crystal	space group	functional	remark	result
P21/c Bi2O3(010) on R-3m Bi2Te2Se(0001)	-	r2SCAN+rVV10 with HSE06 band edges	-	valence offset (film less substrate) -0.424 eV; conduction offset (film less substrate) 2.34 eV
Pnma GdAlO3(001) deposited on P3221 SiO2(10-10)	-	r2SCAN+rVV10	-	shortest distance across 1.61 Å
P63/mmc Ti2AlC(0001) on P43212 ZnP2(001)	-	r2SCAN+rVV10	-	shortest distance across 2.44 Å; interface dipole 0.587 eV
Im-3m Na(110) deposited on P63/mmc Ti2GaN(0001), lattice match 2	-	r2SCAN+rVV10	-	work of separation 1.48 J/m²; shortest distance across 2.99 Å; contact potential -1.93 eV
TiSi/CdZnTe2(110) metal-semiconductor junction	-	r2SCAN with HSE06 band edges	this method failed a lab check: a barrier's change between two contacts on one III–V crystal; this method failed a lab check: a barrier's change between two nitrides or other such compounds on Si or Ge	electron barrier 0.388 eV; hole barrier 1.09 eV
Ba3Ir gate electrode on a-Al2O3	-	r2SCAN	a learned potential made the glass; this method failed a lab check: effective work function on HfO₂	effective work function 3.28 eV
Cmcm Y3Ge4(001) on P-4m2 InGaP2(100) [zincblende (110)]	-	r2SCAN+rVV10	this method failed a lab check: work of separation	work of separation 1.31 J/m²
R-3m SnSb2Te4(0001)/Pnma MoO3(100)	-	r2SCAN+rVV10 with HSE06 band edges	-	valence offset (film less substrate) 3.13 eV; conduction offset (film less substrate) 0.143 eV
Fm-3m LaTe(100) on top of Pmc21 AlInN2(010) [wurtzite (10-10)]	-	r2SCAN+rVV10 with HSE06 band edges	this method failed a lab check: a barrier's change between two metals on one substrate	electron barrier 0.681 eV; hole barrier 1.83 eV
I-42m Ag2BaGeS4(001)/Fd-3m C(100)	-	r2SCAN+rVV10 with HSE06 band edges	-	valence offset (film less substrate) 0.333 eV; conduction offset (film less substrate) -3.35 eV
P63/mmc Zr(10-10) on top of I41/amd YVO4(110)	-	r2SCAN+rVV10 with HSE06 band edges	this method failed a lab check: a barrier's change between two metals on one substrate	electron barrier 0.322 eV; hole barrier 4.13 eV
Pmn21 Cu3PSe4(110)/P63mc GaN(10-10)	-	r2SCAN+rVV10 with HSE06 band edges	-	valence offset (film less substrate) 1.56 eV; conduction offset (film less substrate) -0.569 eV
Fm-3m Cu(100) deposited on I41/amd In2S3(001)	-	r2SCAN+rVV10	-	shortest distance across 2.34 Å; interface dipole -0.106 eV
R-3m RbPrSe2(10-11) on P-421m BaTe3(100)	-	r2SCAN+rVV10	-	work of separation 0.662 J/m²; shortest distance across 3.22 Å; interface dipole -1.51 eV
β-(AlxGa1−x)2O3 (x = 0.375)/β-Ga2O3 interface, (−201) orientation, at the in-plane lattice constant of β-Ga2O3	-	a dielectric-dependent hybrid + SOC	-	electron barrier from the first layer into the second -0.594 eV; computed first layer's gap 5.73 eV; computed second layer's gap 5.05 eV
P-31m Li2ZrF6(10-10) on P42/mnm SnO2(100), fit 2	-	r2SCAN+rVV10	-	work of separation 0.578 J/m²; shortest distance across 1.85 Å; interface dipole -1.69 eV
Fm-3m Ag(111) on Ama2 Sr2GeSe4(010)	-	r2SCAN+rVV10	this method failed a lab check: work of separation	work of separation 0.633 J/m²
CoTi gate electrode on a-ZrO2	-	r2SCAN with HSE06 band edges	a learned potential made the glass; doubtful	hole barrier 4.04 eV
P4/nmm PbClF(001)/F-43m InP(100)	-	r2SCAN+rVV10 with HSE06 band edges	-	valence offset (film less substrate) -2.72 eV; conduction offset (film less substrate) 0.188 eV
Fddd TiGe2(010) on top of I41/a SrAu2O4(110)	-	r2SCAN+rVV10 with HSE06 band edges	this method failed a lab check: a barrier's change between two metals on one substrate	electron barrier 1.08 eV; hole barrier 2.05 eV
P21/m MoTe2(001) on P21/c Ba2TiO4(010)	-	r2SCAN+rVV10	-	shortest distance across 2.90 Å; interface dipole 0.586 eV
R-3m Ba3As2O8(0001)/Pm-3m BaSnO3(100)	-	r2SCAN+rVV10 with HSE06 band edges	-	valence offset (film less substrate) -0.926 eV; conduction offset (film less substrate) 2.76 eV
Ge2PrRu2	#139	r2SCAN	-	bulk modulus 132 GPa
Re(0001)/ZrSiO4(100) (zircon structure) interface	-	r2SCAN+rVV10	this method failed a lab check: a work of adhesion's change between two substrates	work of separation 1.13 J/m²; work of adhesion (at most twice the metal's surface energy) 1.13 J/m²; contact angle 130 degrees
CuMnZr4	#124	r2SCAN	-	computed band gap 0.00 eV
I41/amd HfSiO4(100) on I-42d AgInSe2(101)	-	r2SCAN+rVV10 with HSE06 band edges	-	valence offset (film less substrate) -3.17 eV; conduction offset (film less substrate) 3.24 eV
Pna21 MgSiN2(010)/I4/mmm Li2CN2(101)	-	r2SCAN+rVV10 with HSE06 band edges	-	valence offset (film less substrate) -0.0462 eV; conduction offset (film less substrate) 0.624 eV
C2/m HgCdO2(100) on P4/nmm SrHBr(001)	-	r2SCAN+rVV10	-	work of separation 0.380 J/m²; shortest distance across 2.80 Å; interface dipole -0.214 eV
Aea2 Si2CN4(100) on Pmc21 ScAlN2(010) [wurtzite (10-10)], fit 2	-	r2SCAN+rVV10 with HSE06 band edges	-	valence offset (film less substrate) -0.547 eV; conduction offset (film less substrate) 1.01 eV
a-Nb0.7Ga0.3O2.2/GaN interface	-	r2SCAN	a learned potential made the glass	insulator density 3.64 g/cm³; insulator's optical permittivity 3.44
F-43m ZnTe(110) deposited on Pnma Sr3GeO(100)	-	r2SCAN+rVV10	-	work of separation 1.22 J/m²; shortest distance across 2.27 Å; interface dipole 2.16 eV
F-43m BAs(110) deposited on Fddd Ag2SO4(111), lattice match 2	-	r2SCAN+rVV10	-	work of separation 1.11 J/m²; shortest distance across 1.47 Å; interface dipole 0.552 eV